Calculated properties

| Compound | Symmetry | Case | Theory | Remark | Result |
|---|---|---|---|---|---|
| GaTiSbO6 | P42nm | conduction-band electrons | HSE06 with spin–orbit coupling | - | S (300 K, doping 1e+18 cm⁻³) -509 μV K⁻¹; S (300 K, doping 1e+19 cm⁻³) -314 μV K⁻¹; S (300 K, doping 1e+20 cm⁻³) -138 μV K⁻¹; S (300 K, doping 1e+21 cm⁻³) -43 μV K⁻¹ |
| CuAlSeS | Cc | conduction-band electrons | r2SCAN with spin–orbit coupling | - | S (300 K, doping 1e+18 cm⁻³) -288 μV K⁻¹; S (300 K, doping 1e+19 cm⁻³) -117 μV K⁻¹; S (300 K, doping 1e+20 cm⁻³) -54 μV K⁻¹ |
| bulk Janus 3R-MoSeS | - | holes in the valence band | HSE06 with spin–orbit coupling | - | S (300 K, doping 1e+18 cm⁻³) 459 μV K⁻¹; S (300 K, doping 1e+19 cm⁻³) 265 μV K⁻¹; S (300 K, doping 1e+20 cm⁻³) 100 μV K⁻¹; S (300 K, doping 1e+21 cm⁻³) 28 μV K⁻¹ |
| AgTeSe3 | C2/m | electrons | HSE06 with spin–orbit coupling | - | S (300 K, doping 1e+18 cm⁻³) -283 μV K⁻¹; S (300 K, doping 1e+19 cm⁻³) -166 μV K⁻¹; S (300 K, doping 1e+20 cm⁻³) -71 μV K⁻¹; S (300 K, doping 1e+21 cm⁻³) -16 μV K⁻¹ |
| 3R-WS2 | R3m | conduction-band electrons | r2SCAN with spin–orbit coupling | The undoped crystal's own electrons and holes change the coefficient by 10 μV/K or more up to 10¹⁸ per cm³ at 900 K, and the second set's often at heavier doping and lower temperature too. Those values hang on the gap, and on giving electrons and holes the same relaxation time. r2SCAN usually makes a gap too narrow. HSE06 gives these bands a gap of 1.45 eV | S (300 K, doping 1e+18 cm⁻³) -515 μV K⁻¹; S (300 K, doping 1e+19 cm⁻³) -320 μV K⁻¹; S (300 K, doping 1e+20 cm⁻³) -146 μV K⁻¹; S (300 K, doping 1e+21 cm⁻³) -73 μV K⁻¹ |
| K2Zn(NH2)4 | P-1 | holes | HSE06 with spin–orbit coupling | - | S (300 K, doping 1e+18 cm⁻³) 624 μV K⁻¹; S (300 K, doping 1e+19 cm⁻³) 426 μV K⁻¹; S (300 K, doping 1e+20 cm⁻³) 235 μV K⁻¹; S (300 K, doping 1e+21 cm⁻³) 76 μV K⁻¹ |
| alpha-KB3H8 | - | holes in the valence band | r2SCAN with spin–orbit coupling | - | S (300 K, doping 1e+18 cm⁻³) 628 μV K⁻¹; S (300 K, doping 1e+19 cm⁻³) 431 μV K⁻¹; S (300 K, doping 1e+20 cm⁻³) 245 μV K⁻¹; S (300 K, doping 1e+21 cm⁻³) 123 μV K⁻¹ |
| ordered HfSe1.5S1.5 | Pm | holes in the valence band | HSE06 with spin–orbit coupling | - | S (300 K, doping 1e+18 cm⁻³) 474 μV K⁻¹; S (300 K, doping 1e+19 cm⁻³) 279 μV K⁻¹; S (300 K, doping 1e+20 cm⁻³) 107 μV K⁻¹; S (300 K, doping 1e+21 cm⁻³) 20 μV K⁻¹ |
| Zn2SiO4-III | - | holes in the valence band | r2SCAN with spin–orbit coupling | - | S (300 K, doping 1e+18 cm⁻³) 613 μV K⁻¹; S (300 K, doping 1e+19 cm⁻³) 416 μV K⁻¹; S (300 K, doping 1e+20 cm⁻³) 232 μV K⁻¹; S (300 K, doping 1e+21 cm⁻³) 114 μV K⁻¹ |
| K3AuSe2 | R-3c | holes in the valence band | HSE06 with spin–orbit coupling | - | S (300 K, doping 1e+18 cm⁻³) 721 μV K⁻¹; S (300 K, doping 1e+19 cm⁻³) 523 μV K⁻¹; S (300 K, doping 1e+20 cm⁻³) 324 μV K⁻¹; S (300 K, doping 1e+21 cm⁻³) 124 μV K⁻¹ |
| PbTi2O6 | C2/m | conduction-band electrons | HSE06 with spin–orbit coupling | - | S (300 K, doping 1e+18 cm⁻³) -454 μV K⁻¹; S (300 K, doping 1e+19 cm⁻³) -261 μV K⁻¹; S (300 K, doping 1e+20 cm⁻³) -102 μV K⁻¹; S (300 K, doping 1e+21 cm⁻³) -38 μV K⁻¹ |
| zircon-type SmAsO4 | - | holes in the valence band | r2SCAN with spin–orbit coupling | - | S (300 K, doping 1e+18 cm⁻³) 779 μV K⁻¹; S (300 K, doping 1e+19 cm⁻³) 581 μV K⁻¹; S (300 K, doping 1e+20 cm⁻³) 383 μV K⁻¹; S (300 K, doping 1e+21 cm⁻³) 188 μV K⁻¹ |